Simulation summary

Within r2SCAN ΔSCF, interstitial N next to interstitial N in monoclinic HfO2 [P21/c] (charge +2, on the O site with 3 Hf at 2.04 to 2.14 Å, atom: O with 1 N at 1.31 Å and 3 Hf at 2.12 to 2.72 Å, 1.3 Å from the defect) (remark: such values missed their lab check; less sure, as charge may have moved towards the hole) is found to have an O 1s core-level shift relative to the same site in the perfect crystal of 3.72 eV, an O 1s BE shift referenced to the mean over O sites in the pristine host of 3.47 eV and a final-state contribution to the O 1s core-level shift relative to the same site in the perfect crystal of 0.31 eV. The reaction Ru(EtCp)2 → C14H17Ru* + H* (by C-H scission; Ru(EtCp)2 = bis(ethylcyclopentadienyl)ruthenium) at a full inhibitor layer of 2,2,6,6-tetramethyl-3,5-heptanedione (enol) (bound by Hthd → C11H19O2* + ½ H2; 1.3 per nm²) on clean Cu(111) (1.48 nm² cell) was studied in rev-vdW-DF2//r2SCAN+rVV10 (remark: not checked against measurements; the inhibitors move aside, over an unknown barrier), where its ΔETS (vs. separated reactants) equals 0.99 eV, its reaction barrier from the adsorbed state equals 1.64 eV, its ΔETS, inhibited minus uninhibited surface, each at its best site equals 0.65 eV and its ΔE_rxn (separated reactants → adsorbed products) equals 0.26 eV.